Computed values

* an isolated pair of neutral Sc and Ga atoms, lowest electronic state found, relative to the separate atoms: scalar-relativistic Hartree-Fock (remark: not checked against measurements) interaction energy (1.1 Å apart) 68.09 eV, interaction energy (1.2 Å apart) 46.08 eV, interaction energy (1.3 Å apart) 31.58 eV, interaction energy (1.4 Å apart) 21.97 eV, interaction energy (1.5 Å apart) 15.54 eV, interaction energy (1.6 Å apart) 11.11 eV
* CH2NH2(ads) → CHNH2(ads) + H(ads) on Si-terminated tetragonal WSi2(112): RPBE//rev-vdW-DF2 (remark: not checked against measurements; the surface itself rearranges) reaction energy (each species adsorbed separately) 0.34 eV
* V_O with added S near the a-SiO2/a-InGaZnO4 interface (model 2), a-InGaZnO4 side of interface 1, d = 0.5 Å: HSE06 (remark: one site in one model; includes a wider rearrangement of the stack; a lower structure may be missing; not checked against measurements) passivation reaction energy (negative if exothermic) exchanging atoms with orthorhombic S8 (Fermi level at mid-gap of amorphous InGaZnO4) 0.50 eV, passivation reaction energy (negative if exothermic) from H2S, releasing H2 (Fermi level at mid-gap of amorphous InGaZnO4) 0.92 eV
* an O vacancy near the interface of amorphous Al2O3 on amorphous InGaZnO4, 1.5 Å into the amorphous InGaZnO4 from interface 1, at a site bonded to 1 Ga + 2 In, Fermi level at the VBM of amorphous InGaZnO4, against O2 molecules: r2SCAN (remark: one site in one model; the carrier is trapped on other atoms nearby; not checked against measurements) formation energy (charge +1) 1.97 eV, formation energy (charge 0) 3.63 eV
* Ru (0001), bare, inhibitor layer of phenol (bound by phenol → C6H5O* + ½ H2), in-plane cell area 1.57 nm²: r2SCAN+rVV10 (remark: this method missed its lab check on layers' densities and losses) saturation coverage (until sites run out or further molecules gain over 2.0 eV less than the first) 2.5 molecules per nm²
* [NbOF3(H2O)2] in aqueous solution, octahedral, spin multiplicity 1: B3LYP-D4/C-PCM with 12 explicit outer waters mean bond length from Nb to F 1.932 Å, mean bond length from Nb to oxo 1.737 Å, mean bond length from Nb to water 2.250 Å, number of hydrogen bonds donated to the outer waters 4, number of hydrogen bonds accepted from the outer waters 3
* Cl-modified H-Si(111) (originally one H on each top Si, 7.8 Cl/nm² in place of H), recoil ejection of Cl from the surface, Cl knocked outward at 0° to the surface normal, no atom higher, 1 Cl-Si bond to the substrate, 1.15 nm² supercell at 0 K: r2SCAN+rVV10 on r2SCAN geometries (remark: the same calculation in r2SCAN missed its lab check on differences between elements' cohesive energies) frozen-atom removal energy (to take neutral Cl far away with every atom frozen) 4.17 eV
* Ag self-diffusion in bulk fcc Ag: PBEsol (remark: the same calculation in r2SCAN missed its lab check) formation energy of the Ag vacancy 0.99 eV, formation energy of the Ag self-interstitial 3.49 eV
* Al3Ti (I4/mmm), free-standing 1.14 nm thick (112) film, D022 structure, 5 atomic layers, 300 K, current along [11-1], by projection on atomic spheres: r2SCAN (remark: magnetic here, unlike the bulk, perhaps spuriously; functionals differ widely on its moments) share of the ballistic conductance (layer 1 from the top, Al/Ti) 25.5 %, share of the ballistic conductance (layer 2 from the top, Al/Ti) 17.0 %, share of the ballistic conductance (layer 3 from the top, Al/Ti) 15.0 %
* clean GaN (10-10), reaction Si (adatom) + Ga (top layer) → Si (top layer) + Ga (adatom) (an adatom's exchange into the top layer), in-plane supercell area 1.32 nm²: rev-vdW-DF2//r2SCAN+rVV10 (remark: not checked against measurements) activation barrier 0.81 eV, reverse barrier 2.48 eV
* two-atom system of uncharged Al and Bi in free space, lowest state found, impact parameter b = 0, vs. Ecm: scalar-relativistic r2SCAN (remark: not checked against measurements) distance of closest approach (at 300 eV) 0.830 Å, distance of closest approach (at 1000 eV) 0.584 Å, distance of closest approach (at 3000 eV) 0.4043 Å
* cyclo[CH(SiCl3)CHCHCHCH] adsorbed on Si-terminated PtSi(011) (axes b < a < c): rev-vdW-DF2 shortest bond from adsorbate C to surface Si 1.95 Å, Cl-Si bond length within the adsorbate 2.05 Å, Si-C bond length within the adsorbate 1.87 Å, longest C-C bond length within the adsorbate 1.56 Å
* amorphous Si3N4 with 4.3 NH2 and 4.3 NH per nm², etch step (*N)3SiF + H2O(g) → (*N)2SiF(OH) + *NH (H2O breaking the Si-N back bond), at the Si that starts bonded to F at 1.61, N at 1.74, N at 1.74 and N at 1.75 Å, whose 1.74 Å bond breaks, 1.16 nm² cell: RPBE//r2SCAN+rVV10 (remark: not checked against measurements; its edge-sharing tetrahedra may be unusually reactive; one patch of a glass that a learned potential made; one site of one small amorphous model; the surface is metastable, as it has a lower form) reaction energy (from the separated reactants to the product) -0.05 eV
* gaseous AsHF2, name: difluoroarsine: r2SCAN-D4//ωB97X-D3(BJ) (remark: not checked against measurements) adiabatic ionization energy 10.75 eV, adiabatic electron affinity 0.90 eV, anion vertical detachment energy 2.96 eV
* Lu-substituted GaN in the layered hexagonal phase, kept flat, with Lu at 16.7% cation-site occupancy, epitaxially strained to the (0001) plane of the wurtzite phase at 0% biaxial strain, single Ga40Lu8N48 SQS: PBEsol (remark: not checked against measurements) lattice constant a 3.269 Å, lattice constant c 5.051 Å
* freestanding (100)-oriented rutile TiO2 (P42/mnm) film 3 cation layers thick, adsorbate-free: r2SCAN+rVV10 (remark: not checked against measurements) mean cation Bader charge in cation layer 1 (counted from the surface, mean of both faces) 2.28 e, mean cation Bader charge in cation layer 2 (counted from the surface, mean of both faces) 2.37 e
* low quartz (O2Si), Se substituting for O (SeO), charge +1, spin 1/2, about C1 symmetry, nucleus: Si with 3 O at 1.58 to 1.59 Å and 1 Se at 2.28 Å, 2.28 Å from the atom with the most spin, mean of 2 alike: HSE06 net spin on the atom (in its Voronoi cell) -0.001 electrons, net s spin on the atom (in its PAW sphere) -0.003 electrons, net p spin on the atom (in its PAW sphere) -0.006 electrons
* dangling bond on an N atom bonded to two Si, near Si3N4/polar-GaN interfaces, 2.7 Å into the amorphous Si3N4 from interface 1, the Ga face, (0001), of GaN against Si3N4, total charge 0, reaction: N-H + H′2 → N-H′ + HH′: r2SCAN (remark: one path at one site in one model; the bonds that change differ from those named; more than one step, with one saddle converged; not checked against measurements) forward barrier 0.21 eV, reverse barrier 1.29 eV
* Ru(acac)3/Al(CH3)3 thermal ALD process for RuAl on Al-terminated RuAl(100), doses: 10 Pa for 2 s then 100 Pa for 10 s, with 5 s purges, acac: acetylacetonate: a mean-field microkinetic model on RPBE//rev-vdW-DF2 (worse than guessing on published processes) (remark: this model missed its lab check; the model has no sink for the precursor's carbon, so any that stays limits growth; saturation is unsure, as dense layers rebuild the surface; no growth of RuAl; that may be false, as this functional puts deposition too far uphill; not yet steady) net Al growth per cycle (300 °C) 0.059 atoms/nm², net Ru growth per cycle (300 °C) 0.00 atoms/nm²
* 4H-CSi, F-O pair (F_{i}–O_{i}), 4H polytype, charge -1, on the C site with 4 Si at 1.88 to 1.90 Å, atom: Si with 1 O at 1.63 Å, 1 F at 1.86 Å and 3 C at 1.89 to 1.91 Å, 1.6 Å from the defect: r2SCAN ΔSCF (remark: such values missed their lab check; the frozen core may make Si's shifts 10 to 20% too large) core-level Si 2p binding-energy shift (relative to the same site in the perfect crystal) -0.01 eV, core-level Si 2p binding-energy shift (relative to the mean over Si's sites in the perfect crystal) 0.00 eV, initial-state part of the Si 2p shift (relative to the same site in the perfect crystal) -0.15 eV, final-state (screening) part of the Si 2p shift (relative to the same site in the perfect crystal) 0.14 eV
* Cu (No. 225), freestanding 0.62-nm-thick (111)-oriented thin film, 3 atomic layers thick, top surface covered by an ordered chlorine overlayer at 9 atoms nm⁻², T = 300 K, current ∥ [10-1]: RPBE on rescaled r2SCAN geometries (remark: not checked against measurements; the adsorbed atoms are so close that they probably repel and overlap) ballistic conductance per width (Fermi level shifted by -0.2 eV) 7.13 G₀/nm, ballistic conductance per width (Fermi level shifted by -0.1 eV) 7.06 G₀/nm, ballistic conductance per width (Fermi level shifted by +0.1 eV) 7.67 G₀/nm, ballistic conductance per width (Fermi level shifted by +0.2 eV) 7.96 G₀/nm
* reduced-density amorphous InGaZnO4 (ρ = 5.24 g cm⁻³), 10 O atoms (those within 4 Å of the defect) at an O vacancy (charge 0; the missing O was bonded to 2 In and 2 Zn; nearest metals In at 1.8 Å, In at 2.2 Å, Zn at 2.5 Å and Zn at 2.6 Å): r2SCAN (remark: not checked against measurements; a learned potential made the glass) mean initial-state O 1s binding-energy shift (relative to the same atoms without the defect) -0.18 eV
* single-layer SnS with the SnS structure, +1% equibiaxial strain, relaxation seeded with a polar structure: r2SCAN (remark: not checked against measurements) 2D stress along the armchair axis (positive if tensile) 0.28 N/m, 2D stress along the zigzag axis (positive if tensile) 0.53 N/m
* CaZrO3 crystallized in a perovskite lattice, (001) thin film, -1% in-plane biaxial strain, P21/m, pseudocubic setting with a ≤ b, single domain, clamped cell, 0 K: PBEsol (remark: not checked against measurements) mean static permittivity 37.8, static permittivity normal to the film 35.9, static permittivity along a 27.7, static permittivity along b 49.8, static permittivity along c 35.9
* two-atom system of uncharged As and Hg in free space, different orbitals for different spins, lowest state found: scalar-relativistic r2SCAN net number of unpaired spins (0.4 Å apart) 1, net number of unpaired spins (0.45 Å apart) 1, net number of unpaired spins (0.5 Å apart) 1, net number of unpaired spins (0.6 Å apart) 1, net number of unpaired spins (0.7 Å apart) 1, net number of unpaired spins (0.8 Å apart) 1
* gaseous Ni(acac)⁻, triplet, anion of: (acetylacetonato)nickel: ωB97X-D3(BJ) Hirshfeld charge on the Ni atom -0.46 e, Hirshfeld charge on the acetylacetonato ligand -0.54 e, Hirshfeld spin population on the Ni atom 1.88, Hirshfeld spin population on the acetylacetonato ligand 0.11
* P42/nmc tetragonal modification of ZrO2, lattice-matched to the polar phase's (101) plane under -1% biaxial strain, in its own preferred orientation by energy: PBEsol (remark: not checked against measurements) shortest edge of the pseudocubic cell 5.000 Å, middle edge of the pseudocubic cell 5.084 Å, longest edge of the pseudocubic cell 5.187 Å
* rock-salt MgO, (111) film at -1% biaxial strain, space group R-3m: PBEsol (remark: not checked against measurements) lowest zone-center optical phonon (16-atom cell, no LO-TO splitting) 281 cm-1, highest zone-center optical phonon (16-atom cell, no LO-TO splitting) 571 cm-1
* the aqueous cleavage of the Si-N bond of Si(OH)2F-NHSiH3 (a cluster model of silicon nitride) by HF, 3 further explicit waters, etchant at 1 mol/L, associative path: ωB97M-V/C-PCM//B3LYP-D4 (remark: this method missed its lab check; the change with temperature is unreliable; ωB97M-V's Si-N barriers are far below those from measured etch rates) log10 of the Eyring rate per bond in s⁻¹ (80 °C, 1 mol/L of etchant) 3.6
* Ni/Si-terminated NiSi(111) with adsorbed CH3Cl: optB88-vdW//rev-vdW-DF2 (remark: the same calculation in rev-vdW-DF2 missed its lab check) adsorption energy (negative if bound) -0.42 eV, formation energy (against CH4(g), HCl(g) and H2(g)) 0.40 eV
* amorphous In-Ga-Zn oxide (In:Ga:Zn = 4:2:3), Ga atom (bonded to 4 O; 3.58 Å from the defect) at interstitial H (charge -1; as a hydroxyl; nearest metals Zn at 2.3 Å, Zn at 2.3 Å, Zn at 2.5 Å, In at 2.7 Å and In at 3.1 Å): HSE06 on r2SCAN geometries (remark: such values missed their lab check; a learned potential made the glass; it may ionize in a larger cell; metals trap two of the electrons, and in HSE06 such forms are almost never as stable as charge +1; the sign means little, as η is near 1) quadrupole coupling C_Q of ⁷¹Ga 15.9 MHz
* wurtzite-type AlN with gadolinium substituted on 8.33% of the cation sites, (0001) epitaxial film, biaxial strain of +2%, alloy modelled by one Al44Gd4N48 SQS, spatially uniform P reversal passing through hexagonal BN-like layers: r2SCAN spontaneous polarization (half the charge switched along c) 117.6 μC/cm²